Calculated properties

TaCuO3 (No. 167); vdW-DF2 (remark: doubtful); hole effective mass (harmonic mean over directions) 2.691 m_0
GeS (germanium(II) sulfide), two-dimensional (2D) nanosheet, in-plane strain: +1.2%, biaxial; PBEsol; hole effective mass (harmonic mean over directions) 0.226 m_0; strain energy 2.001 meV/atom; mean in-plane 2D stress (positive = tensile) 0.781 N/m
InGaO3 (No. 155), uniaxial [0001] strain of +0.75%; r2SCAN (remark: doubtful); hole effective mass (harmonic mean over directions) 2.496 m_0
Sn2HfPb3O9 (No. 65); PBEsol (remark: doubtful); hole effective mass (harmonic mean over directions) 1.724 m_0
ordered GaP0.75As0.25 (No. 38); PBEsol; hole effective mass (harmonic mean over directions) 0.185 m_0
Pb2GeSiO8 (No. 6); SCAN; hole effective mass (harmonic mean over directions) 3.170 m_0
cubic tin(IV) oxide (No. 205), 8 GPa; PBE (remark: doubtful); hole effective mass (harmonic mean over directions) 2.304 m_0
Mg2GeO4 (P-3m1), +1.6% uniaxial strain along [11-20], other dimensions held; PBE; hole effective mass (harmonic mean over directions) 4.313 m_0; strain energy 1.154 meV/atom; uniaxial stress (tension positive) 2.395 GPa
Al2Ga4InYN8 (No. 6), +2.4% uniaxial deformation along [100], cell otherwise fixed; PBE; hole effective mass (harmonic mean over directions) 0.853 m_0
Cu2HgO4 (I41/amd); LDA (remark: doubtful: the gap is so narrow that the bands may be inverted); hole effective mass (harmonic mean over directions) 1.351 m_0
HfPbN2 (No. 129), cell parameters taken from PbTiN2; r2SCAN; hole effective mass (harmonic mean over directions) 0.262 m_0
defect chalcopyrite zinc selenogallate (No. 82), (001)-plane biaxial strain: +1%; PBE; hole effective mass (harmonic mean over directions) 0.305 m_0